Formula  System  Theory  Remark  Result
elementary step Rh(1,3-cyclohexadiene)* → Rh(cyclo[CH2CHCHCHCHCH])* + H* over Rh(100)  chd: 1,3-cyclohexadiene  harmonic transition-state theory on RPBE//rev-vdW-DF2  a bond is so stretched that an adsorbate may be little more than its pieces  log10 k_b (s⁻¹ per site, unit coverages) at 300 °C 4.6
surface step SiCl3N(C(CH3)(NCH3))(CH3)* → Me-amd* + SiCl3* on the Ni/Si-terminated NiSi(010) surface (axes b < a < c)  Me-amd: N,N'-dimethylacetamidinate  harmonic transition-state theory on r2SCAN+rVV10//rev-vdW-DF2  the same calculation in rev-vdW-DF2 missed its lab check on barriers; the saddle is mainly another motion than the bond's breaking  log10 k_b (s⁻¹ per site, unit coverages) at 300 °C -9.5; reactive sticking coefficient at 300 °C (log10) -1.0
CH3CH2I* → CH3CHI* + H* on Ir(111) precovered with 2.9 CH2CHCH2/nm²  surface cell area 1.03 nm²  harmonic transition-state theory on RPBE//rev-vdW-DF2  the layer rearranges into a higher form than its reference, and a lower one may exist  log10 k_b (s⁻¹ per site, unit coverages) at 300 °C 4.7
elementary step SiH3Cl* → SiH2Cl* + H* on CoSi(100) (Co/Si termination, CH2CHCH2 precoverage 3.4 nm⁻²)  surface cell area 1.17 nm²  harmonic transition-state theory on optB88-vdW//rev-vdW-DF2  the same calculation in rev-vdW-DF2 missed its lab check on clean surfaces' barriers; the layer rearranges into a higher form than its reference, and a lower one may exist  log10 k_b (s⁻¹ per site, unit coverages) at 300 °C 8.5; log10(reaction probability per collision from the gas) at 300 °C, site blocking by the layer ignored 0.0
the reaction CH3CCHNCH3* → CH3NCHCCH2* + H* on Al/Cu-terminated θ-CuAl2(101)  -  harmonic transition-state theory on RPBE//rev-vdW-DF2  -  log10 k_b (s⁻¹ per site, unit coverages) at 300 °C 3.2
surface step NH2* + O* → NH* + OH* on the Si/Ti-terminated (0001) face of Ti5Si3  -  harmonic transition-state theory on RPBE//rev-vdW-DF2  the program warned about an electronic state; a much lower path may exist  log10 k_b (s⁻¹ per site, unit coverages) at 300 °C -3.5
Mo(cyclo-C(CHCH3)CHCHCHCH)* → Mo* + cyclo-C(CHCH3)CHCHCHCH* on Mo(110)  -  harmonic transition-state theory on optB88-vdW//rev-vdW-DF2  the same calculation in rev-vdW-DF2 missed its lab check on barriers  log10 k_b (s⁻¹ per site, unit coverages) at 300 °C 10.6
reaction Si2H6* + F* → SiH3SiH2* + HF* on Ru/Si-terminated CsCl-type RuSi(110) precovered with 12.3 F per nm²  surface cell area 0.97 nm²  harmonic transition-state theory on rev-vdW-DF2  this method missed its lab check on clean surfaces' barriers; the surface itself rearranges; the layer rearranges into a lower form than its reference; a pose with a barely broken bond is lower; an adsorbate has partly split; an adsorbed state may be short-lived; the layer has a lower arrangement that the search missed; may include a further rebuilding of the surface; only an estimate, as no saddle converged  log10 k_b (s⁻¹ per site, unit coverages) at 300 °C 3.3
dissociation of adsorbed CH3C(O)CC(CH3)O into adsorbed CH3CCC(CH3)O and O on the Co/Si-terminated CoSi2(110) surface  -  harmonic transition-state theory on RPBE//rev-vdW-DF2  -  log10 k_b (s⁻¹ per site, unit coverages) at 300 °C -1.3
dissociation of adsorbed AlH(CH3)2 into adsorbed Al(CH3)2 and adsorbed H on the Al-terminated (100) surface of RuAl precovered with 2.5 ethylcyclopentadienyl (EtCp) per nm²  surface cell area 1.61 nm²  harmonic transition-state theory on optB88-vdW//rev-vdW-DF2  the same calculation in rev-vdW-DF2 missed its lab check on clean surfaces' barriers; the layer rearranges into a higher form than its reference, and a lower one may exist; an adsorbed state may be short-lived; the search may have missed a lower arrangement of the layer  log10 k_b (s⁻¹ per site, unit coverages) at 300 °C 9.2